First-principles data

Calculations on AlLiC2O6 (space group R-3) with r²SCAN-L (remark: doubtful) yield a directionally averaged hole effective mass (harmonic mean) of 3.525 mₑ.

Calculations on HgCu2SiSe4 (space group I-42m) with LDA yield a mean atomic volume of 21 Å³ per atom.

Calculations on Ir3Ti2Sr (space group P4/mmm) (lattice fixed to that of LaTi2Ir3) with r²SCAN (remark: without LO-TO splitting) yield a highest phonon wavenumber at q = 0 (without LO–TO splitting) of 339 cm^-1.

With HISS+SOC, we obtain for TaN (space group P-62m) (biaxial ε_∥ = -0.8%, (0001) plane) a density of electronic states g(E) within roughly 0.2 eV on either side of the Fermi level of 0.058 states/eV per atom, an E_strain of 3.553 meV/atom and a mean in-plane stress (negative in compression) of -6.378 GPa.

Calculations on LiNbO2 (space group P63/mmc) (+1% uniaxial strain along [11-20]) with AM05 yield a calculated bandgap energy of 1.5 eV.

With r²SCAN, we obtain for AlGa2InP4 (space group I-4) a mass density of 3.897 g/cm3, a mean nearest-neighbour distance of 2.387 Å, a unit-cell edge length a of 5.575 Å, a unit-cell parameter c of 11.11 Å and a ⟨d_NN⟩ (P site, 4-fold coordination) of 2.413 Å.

With HSE12, we obtain for Nb3V (space group P4/mmm) a density of electronic states g(E) within roughly 0.2 eV on either side of the Fermi level of 1.231 states/eV per atom, an average v_F of 5.434 10⁵ m/s, a single-crystal elastic constant C11 of 174.8 GPa, a single-crystal elastic constant C12 of 237.8 GPa, a single-crystal elastic constant C13 of 146.3 GPa and a single-crystal elastic constant C33 of 253.0 GPa.

Calculations on NbGaO4 (space group C2/m) with DD-PBE0 yield a calculated bandgap energy of 5.8 eV.